Computed values

| Formula | System | Functional | Remark | ¹¹⁵In nuclear quadrupole coupling constant (C_Q) [MHz] |
|---|---|---|---|---|
| amorphous In-Zn oxide (In:Zn = 5:1) | In atom (bonded to 6 O at 2.12 to 2.37 Å) (the lower in coupling of 2 such), defect-free, quenched sample 4 | r2SCAN with semicore states | such values missed their lab check, which had only other elements; a learned potential made the glass | 189 |
| amorphous In-Ga-Zn oxide (In:Ga:Zn = 3:2:1) | In atom (bonded to 5 O; to 6 O without the defect; 3.87 Å from the defect) at an O vacancy holding one H (charge -1; as H on metal; the missing O was bonded to 1 In, 1 Ga and 2 Zn; nearest metals Ga at 1.8 Å, Zn at 2.1 Å, In at 2.4 Å, Zn at 2.7 Å and Ga at 3.2 Å) | HSE06 on r2SCAN geometries | such values missed their lab check, which had only other elements; a learned potential made the glass; it may ionize in a larger cell; metals trap two of the electrons, and in HSE06 such forms are almost never as stable as charge +1 | 213 |
| amorphous In-Ga-Zn-O (In:Ga:Zn = 10:1:1) | In atom (bonded to 6 O at 2.12 to 2.27 Å), defect-free, melt-quenched sample 7 | r2SCAN with semicore states | such values missed their lab check, which had only other elements; a learned potential made the glass | -175 |
| non-crystalline In-Zn oxide of metal composition In:Zn = 1:2 | In atom (bonded to 6 O; 2.71 Å from the defect) at interstitial H (charge +1; as a hydroxyl; nearest metals In at 2.5 Å, In at 2.5 Å, In at 2.6 Å, In at 2.7 Å and In at 3.5 Å) | LAK on r2SCAN geometries | such values missed their lab check, which had only other elements; a learned potential made the glass; includes a lasting rearrangement of the glass; the sign means little, as η is near 1 | 148 |